[optB88-vdW//rev-vdW-DF2] dehydrogenation of NH3* to NH2* by adsorbed N,N'-dimethylacetamidinate to form the adsorbed amidine on Ru(10-11), HMe-amd: N,N'-dimethylacetamidine, Me-amd: N,N'-dimethylacetamidinate (remark: not checked against measurements): reaction energy at infinite separation of the adsorbed species = 0.02 eV